Compound & System & Method & Remark & Result \\
\hline
amorphous InGaZnO4 (cooled at 3 K/ps) & In atom (with a share of the trapped electrons; neighbours O at 2.09, 2.18, 2.24 and 2.26 Å; nearest metal Zn at 2.82 Å; 4.88 Å from the defect) at interstitial H (charge -1; as a hydroxyl; nearest metals Ga at 2.4 Å, Ga at 2.5 Å, Zn at 2.5 Å, Ga at 2.8 Å and In at 2.8 Å) & r2SCAN & such values missed their lab check, which had only other elements; a learned potential made the glass; the structure isn't a minimum in HSE06; metals trap two of the electrons, and in HSE06 such forms are almost never as stable as charge +1; includes a lasting rearrangement of the glass & quadrupole coupling C_Q of ¹¹⁵In 141 MHz; field-gradient asymmetry η 0.70 \\
α-cristobalite SiO2(101) with 4.9 single silanols per nm² & reaction O-MoCl4* + H2S → O-MoCl3(SH)* + HCl (co-reactant's ligand exchange; following O-H* + MoCl5 → O-MoCl4* + HCl; the grafted Mo is bonded to one O of the surface), 1.63 nm² cell & transition-state theory on HSE06-D3(BJ)//r²SCAN+rVV10 with a ωB97M-V cluster correction & r2SCAN+rVV10 missed its lab check on barriers; the products lie above the transition state & log10 of the rate of crossing the barrier in s⁻¹ (from the gas at 1 Torr, per free site, 100 °C) 0.0; log10 of the rate of crossing the barrier in s⁻¹ (from the gas at 1 Torr, per free site, 200 °C) 0.3; log10 of the rate of crossing the barrier in s⁻¹ (from the gas at 1 Torr, per free site, 300 °C) 0.5; log10 of the rate of crossing the barrier in s⁻¹ (from the gas at 1 Torr, per free site, 400 °C) 0.7; log10 of the rate constant of crossing the barrier in s⁻¹ (from the adsorbed state, 100 °C) 3.4; log10 of the rate constant of crossing the barrier in s⁻¹ (from the adsorbed state, 200 °C) 5.4 \\
m-HfO2 & point defect Cr_Hf, charge 0, spin 1, about C1 symmetry, nucleus: Hf with 7 O at 2.03 to 2.24 Å, 3.09 Å from the atom with the most spin & PBEsol on HSE06 geometries & hardly checked against measurements for such a metal; the isotropic part lacks core polarization & isotropic ¹⁷⁷Hf hyperfine coupling a 17.6 MHz; axial ¹⁷⁷Hf hyperfine coupling b (A∥ = a + 2b) 0.83 MHz \\
Mo(110), with half a layer of O in threefold hollows (2×1) & Cl atom (in Cl4Ta; bonded to Ta, and to 2 Mo of the surface) of reacted TaCl5 (split into Cl4Ta (on Mo and O) and Cl (on Mo)), coverage 0.89 per nm² & r²SCAN on r²SCAN+rVV10 geometries & other products may be lower & Bader charge of Cl (ground state) -0.58 e; Bader charge of Cl (with the core hole, counting its charge) -0.04 e; adsorbate's gain of Bader electrons with the core hole (which overstates the charge transfer) 0.61 \\